First-principles data

PBE run on Na2TaNbO6 (space group R3) finished: lattice constant a = 5.548 Å, lattice constant c = 13.82 Å, density = 5.623 g/cm³, mean distance to the nearest neighbour = 2.025 Å, longest distance from Na to its first shell of neighbours = 2.603 Å